First-principles data

formula; space group; system; functional; remark; energy of formation [eV per atom]
Y3LuS4Te2; C2; -; r2SCAN; -; -2.16
Mg2MnI4Br2; C2/m; -; SCAN+rVV10; -; -1.42
In4GaP4As; I-4m2; -; PBEsol; -; -0.22
InAlSb2; P-4m2; -; PBEsol; -; -0.09
Cd2Hg2SSe3; P3m1; -; PBEsol; -; -0.38
Y6MoSb2; P-62m; -; BEEF-vdW; doubtful: it includes the strain energy of another functional's geometry; -0.52
V2FeS4; Pm; -; r2SCAN; -; -0.86
ZrGe2N4; Cc; -; r2SCAN+D3(BJ); -; -0.66
Ni2Cu2Al3; R3m; -; AM05; doubtful: it includes the strain energy of another functional's geometry; -0.09
barytocalcite BaCaC2O6; -; -; HSE06; -; -2.37
Sc10Ga3As3; P-62m; -; LAK; doubtful: it includes the strain energy of another functional's geometry; -0.85
CsIBr; Cm; -; AM05; -; -1.24
LaAg2CdIn; P4/mmm; -; MACE-MPA-0 (machine-learned potential); doubtful: it relaxed to a cell whose proportions differ from the given one's by over 8%; -0.23
AuAg2Sn4; C2/m; -; PBEsol; -; -0.09
Al3B2P4As; Cm; -; PET-MAD-S 1.6 (machine-learned potential); -; -0.38
AsSeCl; C2/m; sheet, 1 layer; PET-OMat-S+D3(BJ) (machine-learned potential); -; -0.42